DFT results

With HISS + one-dimensional multiphonon theory with HSE06 coupling, we obtain for a defect pair of O-site N and H in an interstitial position in monoclinic Ga2O3 (at the O site with 3 Ga neighbors (average distance 1.91 Å), spin moment 1 μB in the +3 charge state and 0 μB in the +2 charge state, with the +2 charge state in a metastable structure) (remark: the pair isn't bound at some charges; other routes probably dominate; depends on where the coupling is taken; such values missed their lab check badly, and real capture can be far faster) a direct multiphonon capture cross-section at 300 K (electron capture at charge +3) of 2.5e-18 cm².
With harmonic transition-state theory on r2SCAN+rVV10//rev-vdW-DF2, we obtain for the reaction SiH3Cl* → SiH2Cl* + H* on Si-terminated NiSi2(111) precovered with 1.7 PF3 per nm² (1.15 nm² cell) (remark: the same calculation in rev-vdW-DF2 missed its lab check on clean surfaces' barriers; an adsorbed state may be short-lived) a log10 of the backward rate constant in s⁻¹ (300 °C, per site at unit coverages) of -1.4.
Calculations on Si–Ge bond cleavage in Si(GeH3)(OH)2-GeH3 (a cluster model of SiGe) by F⁻ in aqueous solution (associative pathway, 6 additional explicit waters, etchant concentration 1 mol/L) with ωB97M-V/C-PCM//B3LYP-D4 (remark: this method missed its lab check; ωB97M-V's barriers for Ge and SiGe are far above those from measured etch rates) yield a Gibbs energy barrier at 25 °C (largest rise from the reactants or any minimum reached first) of 24.5 kJ/mol and a log10 of the Eyring rate per bond in s⁻¹ (25 °C, 1 mol/L of etchant) of 8.5.
With RPBE//rev-vdW-DF2, we obtain for silicon-assisted abstraction RhCl(PF3)2* + Si* → Rh(PF3)2* + SiCl* on Rh(211) precovered with 4.5 Si per nm² (simulation cell of 1.78 nm² in the surface plane) (remark: a bond is so stretched that an adsorbate may be little more than its pieces; it may split as it lands) an activation barrier from the separately adsorbed reactants of 0.85 eV.
Calculations on Mg on Al's site next to Mg on Al's site in θ-Al2O3 (space group C2/m) (charge 0, spin 1, on the Al site with 6 O at a mean 1.93 Å and the Al site with 6 O at a mean 1.93 Å, about Ci symmetry, nucleus: Al with 4 O at 1.73 to 1.82 Å, 1.82 Å from the atom with the most spin, mean of 2 alike) with HSE (remark: the isotropic part lacks core polarization) yield an isotropic ²⁷Al hyperfine coupling a of -11.4 MHz and an axial ²⁷Al hyperfine coupling b (A∥ = a + 2b) of 0.73 MHz.
Calculations on the reaction Mo(N(CH3)2)4(g) + 2 CH3OH(g) → Mo(s) + 4 HN(CH3)2(g) + 2 HCHO(g) with RPBE//rev-vdW-DF2 (remark: this method missed its lab check, putting depositions too far uphill) yield an electronic reaction energy of 0.00 eV, a reaction free energy with each gas at 1 bar (200 °C) of -2.33 eV, a reaction free energy with each gas at 1 bar (300 °C) of -2.78 eV and a reaction free energy with each gas at 1 bar (400 °C) of -3.22 eV.
Calculations on Si-H scission by HF (aq., Si(SiH3)3-H cluster for Si) (associative pathway, 2 additional explicit waters, etchant concentration 1 mol/L) with ωB97M-V/C-PCM//B3LYP-D4 (remark: this method missed its lab check; the change with temperature is unreliable) yield a log10 of the Eyring rate per bond in s⁻¹ (80 °C, 1 mol/L of etchant) of -10.4.
Calculations on a Zn atom (bonded to 4 O; 2.51 Å from the defect) at an O vacancy holding two H (charge +2; as one H on metal and a hydroxyl; the missing O was bonded to 2 Ga and 2 Zn; nearest metals Ga at 1.9 Å, Zn at 1.9 Å, Ga at 2.4 Å, Zn at 2.5 Å and Zn at 3.3 Å) in Ga-Zn-O in the amorphous phase (Ga:Zn at. ratio 2:1) with LAK on r2SCAN geometries (remark: such values missed their lab check; a learned potential made the glass) yield a quadrupole coupling C_Q of ⁶⁷Zn of -21.0 MHz.
With r²SCAN, we obtain for Ga-site B in wurtzite GaN (charge +1, C3v symmetry, local vibrational mode: the highest of 6, 2-fold degenerate) an isotope shift of the harmonic wavenumber (¹⁰B in place of ¹¹B at the defect's B) of 30.0 cm-1.
With HSE06 on r2SCAN geometries, we obtain for an In atom (bonded to 5 O; 3.11 Å from the defect) at an O vacancy holding one H (charge +1; as H on metal; the missing O was bonded to 3 In; nearest metals In at 2.1 Å, In at 2.2 Å, In at 2.3 Å, In at 3.1 Å and In at 3.2 Å) in amorphous In2O3 (a-In2O3) (remark: such values missed their lab check, which had only other elements; a learned potential made the glass) a quadrupole coupling C_Q of ¹¹⁵In of -291 MHz.
With rev-vdW-DF2//r2SCAN+rVV10, we obtain for the ligand transfer F* + SiHCl(CH3)2 → H* + SiFCl(CH3)2, which hands H to a top Hf atom (originally bonded to 6 F) on non-crystalline HfF4 (lateral cell area of 1.39 nm²) (remark: not checked against measurements; one site of one small amorphous model) an adsorption energy before reaction (negative if bound) of -0.69 eV, a reaction energy (from the separated reactants to the separated products) of 0.90 eV, a reaction energy (from the separated reactants to the adsorbed products, before desorption) of 0.33 eV and a desorption energy of the gaseous product of 0.57 eV.
Calculations on a Zn atom (bonded to 5 O at 1.98 to 2.21 Å) in In-Zn-O in the amorphous phase (In:Zn at. ratio 2:1) (non-defective cell, melt-quench realization 3) with HSE06 on r2SCAN geometries (remark: such values missed their lab check; a learned potential made the glass) yield a quadrupole coupling C_Q of ⁶⁷Zn of -12.6 MHz.
With ωB97M-V/SMD//B3LYP-D4, we obtain for the aqueous cleavage of the Si-O bond of Si(OH)2F-OSi(OH)3 (a cluster model of SiO2) by water (2 further explicit waters, in pure water, associative path) (remark: this method missed its lab check; the change with temperature is unreliable) a Gibbs energy barrier at 80 °C (largest rise from the reactants or any minimum reached first) of 70.7 kJ/mol, a log10 of the Eyring rate per bond in s⁻¹ (80 °C, in pure water) of 2.4, a Gibbs energy barrier at 160 °C (largest rise from the reactants or any minimum reached first) of 87.8 kJ/mol and a log10 of the Eyring rate per bond in s⁻¹ (160 °C, in pure water) of 2.4.
With transition-state theory on rev-vdW-DF2//r2SCAN+rVV10, we obtain for the reaction O-H* + InMe3 → O-InMe2* + CH4 (first ligand exchange) on Si(111), with one OH on each top Si atom (periodic cell with a 1.15 nm² cross section) (remark: r2SCAN+rVV10 missed its lab check on barriers) a log10 of the rate constant of crossing the barrier in s⁻¹ (from the adsorbed state, 300 °C) of 8.2 and a log10 of the rate constant of crossing the barrier in s⁻¹ (from the adsorbed state, 400 °C) of 8.8.
Calculations on the aqueous reaction of HF2⁻ and NH4⁺ with Si(NH2)(OH)2-NH2 (a model cluster for Si3N4) that breaks the Si–N bond (associative mechanism, 3 additional explicit waters, preformed etchant complex at 1 mol/L) with r2SCAN-D4/SMD//B3LYP-D4 (remark: this method missed its lab check; the change with temperature is unreliable; ωB97M-V's Si-N barriers are far below those from measured etch rates) yield a log10 of the Eyring rate per bond in s⁻¹ (80 °C, 1 mol/L of preassociated etchant) of 9.5.
With HSE06-D3(BJ)//r2SCAN+rVV10, we obtain for the ligand transfer F* + Al(C2H5)3 → C2H5* + AlF(C2H5)2, which hands C2H5 to a top Zr atom (originally bonded to 6 F) on (-111) surface of β-ZrF4 (lateral cell area of 1.80 nm²) (remark: r2SCAN+rVV10 missed its lab check on barriers; a higher saddle may lie on the way; a lower path may exist) an activation barrier (from the adsorbed state) of 0.34 eV, a transition-state energy (relative to the separated reactants) of -0.66 eV and a reverse barrier (from the adsorbed products) of 0.15 eV.
With DD-r2SCAN, we obtain for a defect pair of O-site F and Hf-site Sc in monoclinic HfO2 (space group P2_1/c) (charge-state-specific ground-state geometry) (remark: the supercell may bias an open shell's anisotropy; not checked against measurements) a slope of the formation energy with tensile biaxial strain in the (001) plane (charge -1, Fermi level at the valence band top) of -32 meV/% and a slope of the formation energy with tensile strain under uniaxial stress along [100] (charge -1, Fermi level at the valence band top) of -85 meV/%.
Calculations on a (101)-oriented surface of IrSi (space group Pnma) (MnP-type lattice, b < a < c, 16.6 Å slab in a relaxed 1×1 cell, cleavage between atomic planes with 0.98 Å separation, both surfaces ending in Si, the outermost Si) with r²SCAN yield an outward displacement from the bulk site of -0.43 Å, a lateral displacement from the bulk site of 1.73 Å, a Bader charge of 0.93 e and a shortest Si-Ir distance of 2.396 Å.
With HSE, we obtain for Al-site C in 2H-AlN (spin magnetic moments of 1 and 0 μB in charge states -2 and -3, respectively, metastable in charge state -2) (remark: one charge is never the lowest (negative U); such values missed their lab check) a relaxation energy (charge -2, from the geometry of charge -3) of 0.99 eV, a Huang Rhys factor (charge -2, from the geometry of charge -3) of 16, an effective phonon energy (charge -2, along the -2/-3 configuration coordinate) of 55 meV, a relaxation energy (charge -3, from the geometry of charge -2) of 1.06 eV, a Huang Rhys factor (charge -3, from the geometry of charge -2) of 15 and an effective phonon energy (charge -3, along the -2/-3 configuration coordinate) of 62 meV.
With optB88-vdW//rev-vdW-DF2, we obtain for the reaction Ni(iPr-dad)2(g) + 10/3 (CH3)2NNH2(g) → Ni(s) + 32/3 CH3NCH2(g) + 4/3 CH4(g) (iPr-dad: 1,4-diisopropyl-1,4-diazabutadiene) (remark: this method missed its lab check, putting depositions too far uphill) an electronic reaction energy of 5.85 eV, a reaction free energy with each gas at 1 bar (200 °C) of -1.65 eV, a reaction free energy with each gas at 1 bar (300 °C) of -3.00 eV and a reaction free energy with each gas at 1 bar (400 °C) of -4.36 eV.
Calculations on an O atom (bonded to 3 In; 3.31 Å from the defect) at interstitial H (charge -1; as a hydroxyl; nearest metals In at 2.5 Å, In at 2.5 Å, In at 2.6 Å, In at 2.8 Å and In at 3.2 Å) in In-Ga-O in the amorphous phase (In:Ga at. ratio 3:1) with r²SCAN (remark: not checked against measurements; a learned potential made the glass; metals trap two of the electrons, and in HSE06 such forms are almost never as stable as charge +1; includes a lasting rearrangement of the glass; without the cell's charged background, about 0.2 eV higher per unit of positive charge; with the core hole its sign may differ) yield an initial-state O 1s binding-energy shift (relative to its element's mean in the defect-free film) of -0.10 eV and an initial-state O 1s binding-energy shift (relative to the same atom without the defect) of -0.12 eV.
Calculations on an In atom (bonded to 5 O; to 6 O without the defect; 2.88 Å from the defect) at an O vacancy holding two H (charge 0; as two H on metals; the missing O was bonded to 2 In and 2 Ga; nearest metals Ga at 1.6 Å, Ga at 1.9 Å, In at 2.9 Å, In at 3.4 Å and In at 3.5 Å) in amorphous In-Ga-Zn oxide (In:Ga:Zn = 3:2:1) with r²SCAN (remark: not checked against measurements; a learned potential made the glass; includes a lasting rearrangement of the glass; with the core hole its sign may differ) yield an initial-state In 1s binding-energy shift (relative to its element's mean in the defect-free film) of 0.47 eV and an initial-state In 1s binding-energy shift (relative to the same atom without the defect) of 0.41 eV.
With ωB97M-V//ωB97X-D3(BJ), we obtain for the gas-phase ligand metathesis Ir(hfac)(CO)2 + Al(CH3)3 → Ir(CH3)(CO)2 + Al(hfac)(CH3)2 (hfac: hexafluoroacetylacetonate) a Eckart tunneling factor at the highest transition state (100 °C) of 1, a Eckart tunneling factor at the highest transition state (200 °C) of 1, a Eckart tunneling factor at the highest transition state (300 °C) of 1 and a Eckart tunneling factor at the highest transition state (400 °C) of 1.
With r2SCAN+rVV10, we obtain for Hf0.5Zr0.5O2 (polar orthorhombic Pca2₁) doped with Ba on 3.12% of the cation sublattice and charge-balanced by vacancies on 1.56% of O sites ((111)-oriented film at 0% epitaxial strain, biaxial, one Zr16Hf15BaO63 special quasirandom structure, uniform switching in which polar layers become spacers and vice versa) (remark: this method missed its lab check; real films switch at far lower fields) an intrinsic coercive field from the path's steepest slope (forward) of 12.2 MV/cm and an intrinsic coercive field from the path's steepest slope (backward) of 10.2 MV/cm.
Calculations on atomic Si on the Al-terminated γ-TiAl(110) surface (indices of the four-atom cell, 1.5 Si atoms/nm², most stable site) with rev-vdW-DF2 (remark: this method missed its lab check on pure metals; metastable, as a structure with a displaced host atom lies lower) yield an adsorption energy (Si taken from solid Si, negative if exothermic) of 0.09 eV.
With r²SCAN, we obtain for interstitial H at the metastable form of the coincidence interface of Si-terminated NiSi2(111) with O-terminated α-quartz SiO2(0001) (one solute atom per 0.88 nm², matched at 7:4 surface cells, rotated by 19.1°, SiO2 strained by 2.4% and 2.4%) (remark: this method missed its lab check; an idealized interface, with no sites tried inside the SiO2; the partner has distorted; the clean interface may be only metastable; may depend strongly on the coverage; the conductor would break within itself first; the fracture surfaces are metastable; the bare oxygen-rich face may have a lower form) a Rice-Wang change in the work of separation per solute atom (negative if embrittling) (solute on the NiSi2 fracture surface) of -0.39 eV and a change in the work of separation per area (solute on the NiSi2 fracture surface) of -0.07 J/m².
With r²SCAN, we obtain for an In atom (bonded to 6 O; 3.79 Å from the defect) at interstitial H (charge +1; as a hydroxyl; nearest metals Zn at 2.5 Å, In at 2.7 Å, Zn at 3.0 Å, Zn at 3.1 Å and Ga at 3.4 Å) in amorphous InGaZnO4 of low density (5.24 g/cm³) (remark: such values missed their lab check, which had only other elements; a learned potential made the glass; includes a lasting rearrangement of the glass) a quadrupole coupling C_Q of ¹¹⁵In of -108 MHz and a field-gradient asymmetry η of 0.78.
With r²SCAN, we obtain for H interstitial in amorphous In-La-O (In:La = 5:1) (charge -1 (hydroxyl), O–In bond length 2.14 Å, O–La 2.51 and 2.83 Å, H to next O 1.83 Å) (remark: a learned potential made the glass; this method's wavenumbers just missed their lab check) a harmonic O-H stretch wavenumber of 3420 cm-1, a O-H bond length of 0.978 Å and a Bader charge of H of 0.58 e.
With optB88-vdW//rev-vdW-DF2, we obtain for CHCOH(a) → CCOH(a) + H(a) on the Ir(100) facet (remark: the same calculation in rev-vdW-DF2 missed its lab check) an activation barrier from the adsorbed reactant of 1.16 eV and an energy of the transition state relative to the gas-phase reactant of -3.08 eV.
With DD-PBE0 on HSE06 geometries, we obtain for an Y substitutional in C (space group Fd-3m) (charge 0, spin 1/2, about Cs symmetry, nucleus: C with 3 C at 1.46 to 1.50 Å and 1 Y at 1.94 Å, with the most spin, mean of 2 alike) an isotropic ¹³C hyperfine coupling a of 44.1 MHz, an axial ¹³C hyperfine coupling b (A∥ = a + 2b) of 40.1 MHz and a net spin on the atom (in its Voronoi cell) of 0.308 electrons.
With HSE, we obtain for V_O with 2 N substituting for 2 adjacent O, near the amorphous ZrO2/amorphous Al2O3 interface (0.1 Å deep in a-Al2O3, measured from interface 1) (remark: one site in one model; the defect moves or rebonds away from this site; this method missed its lab check) an isotropic Zr-91 hyperfine coupling of the atom with the most spin (charge state -1) of -300.0 MHz.
With ωB97M-V//ωB97X-D3(BJ), we obtain for the product complex of the gas-phase ligand exchange PtH(CH3)(cod) + AlH3 → PtH2(cod) + AlH2(CH3) (singlet; cod: 1,5-cyclooctadiene) (remark: not checked against measurements) an enthalpy at 298 K relative to the separated reactants of -163.7 kJ/mol.